Calculated properties

Within DFT-PBEsol, the band of the symmetric N-H stretch of weakly hydrogen-bonded NH2 bonded to Si (5 modes per cell) at the reacting site before the step N-H* + Hf(NMe2)4 → N-Hf(NMe2)3* + HNMe2 on β-Si3N4(0001) surface terminated with 6.0 NH2 and 6.0 NH per nm² (1.5 nm² surface cell) is found to have a mean length of the stretching bonds of 1.023 Å. Within r2SCAN+rVV10//rev-vdW-DF2, surface decomposition of SiBr3Cl* to SiBr3* + Cl* on the Si termination of TiSi2(111) in the C54 phase (remark: not checked against measurements) is found to have a reaction energy (each species adsorbed separately) of -0.75 eV. Within DFT-r2SCAN, an In atom (bonded to 5 O; to 6 O without the defect; 2.66 Å from the defect) at an O vacancy holding two H (charge +2; as one H on metal and a hydroxyl; the missing O was bonded to 3 In and 1 Zn; nearest metals Zn at 2.1 Å, In at 2.1 Å, In at 2.2 Å, In at 2.7 Å and Zn at 2.8 Å) in amorphous In-Zn oxide (In:Zn = 1:3) (remark: such values missed their lab check, which had only other elements; a learned potential made the glass) is found to have a quadrupole coupling C_Q of ¹¹⁵In of 162 MHz and a field-gradient asymmetry η of 0.23. gaseous Ta(O)Me (name: methyloxotantalum) was studied in ωB97X-D3(BJ), where its Ta-O distance equals 1.696 Å, its Ta-C distance equals 2.122 Å and its C-Ta-O angle equals 107 degrees. Within PBE0-D3(BJ), gaseous Co(acac)2 (acac: acetylacetonato) is found to have a dipole moment of 0.00 D, a HOMO energy of -6.49 eV, a calculated HOMO-LUMO gap of 5.32 eV, a zero-point energy of 593.3 kJ/mol, a standard entropy at 298 K of 562 J/(mol K) and a harmonic wavenumber of the strongest infrared band of 1636 cm-1. Within DFT-r2SCAN, an O atom (bonded to 3 In at 2.09 to 2.21 Å) in amorphous In2O3 (sample 3, generated by quenching, no defect introduced) (remark: such values missed their lab check; a learned potential made the glass) is found to have a quadrupole coupling C_Q of ¹⁷O of 6.44 MHz and a field-gradient asymmetry η of 0.36. Within transition-state theory on ωB97M-V//r2SCAN+rVV10, the reaction O-H* + Si3H8 → O-SiH(SiH3)2* + H2 on amorphous SiO2 with 4.1 OH per nm² (1.45 nm² cell, gas at 10 Pa) (remark: r2SCAN+rVV10 missed its lab check on sticking probabilities; one patch of a glass that a learned potential made; the slab has a lower form) is found to have a Arrhenius activation energy of the reaction from the adsorbed state (250 °C) of 1.75 eV, a log10 of the rate constant of the reaction from the adsorbed state in s⁻¹ (250 °C) of -5.1, a log10 of the reverse rate constant in s⁻¹ (250 °C) of -12.2 and a log10 of the reaction probability per collision (250 °C) of -16.3. The reaction MoCl5 → MoCl4* + Cl* at a full inhibitor layer of butanethiol (bound by BuSH + OH* → C4H9S* + H2O; 3.0 per nm²), less one molecule per cell, on hydroxylated monoclinic ZrO2(-111) with 4.5 bridging OH nm⁻² (surface cell area 1.33 nm²) was studied in r2SCAN+rVV10 (remark: not checked against measurements), where its reaction energy (from the separated reactants to the adsorbed products) equals -2.19 eV.